DFT results

Crystal, System, Method, Remark, Result
Cl on O's site in amorphous In-Ga-Zn oxide (In:Ga:Zn = 1:1:4), -, HISS, a learned potential made the glass; not checked against measurements; the sites that gave a value needn't be typical, "standard deviation over sites of the Fermi level, counted upwards from the conduction band minimum, at which the ion takes two electrons and parts into a neutral O vacancy and a distant ion (charge +1) 0.20 eV"
"hydroxylated β-Ga2O3(010), with 5.8 terminal OH and 5.8 bridging OH per nm²", "surface Ga atom (bonded to 5 O, and to N of the adsorbate; 1.6 Å below the adsorbate-free surface's top heavy atom) beside the adsorbed product of the step O-H* + ZrCp(NMe2)3 → O-Zr(C5H5)(NMe2)2* + HNMe2, coverage 0.73 per nm²", PBEsol ΔSCF on r2SCAN+rVV10 geometries, "its lab check passed, but had no case like this; the product may have lower forms", Ga 2p3/2 relative binding energy (substrate line set to zero) -0.27 eV